Computed values

r²SCAN predicts that Co$_{2}$CuPtAl$_{4}$ in P1 (+0.8% uniaxial strain along [001]) has a longest Pt–X distance (X = first-shell neighbor) of 3.013 Å and a mean transverse strain ε$_{trans}$ of -0.237 %.
r2SCAN+rVV10 predicts that Li$_{3}$Fe$_{3}$TeO$_{8}$ in R$\bar{3}$m (+0.8% uniaxial strain along [0001]) has a maximum spin magnetic moment on a single atom of 3.835 μB.
GGA-PBE gives Ti5Fe3NiSb4 in R3m a maximum spin magnetic moment on a single atom of 1.060 μB.
SevenNet-l3i5 (machine-learned potential) gives Ga in Cmce (+3.6% biaxial strain in the (100) plane, other dimensions held) a strain energy per atom of 15.06 meV/atom and an average in-plane normal stress (+ tensile, − compressive) of 2.985 GPa.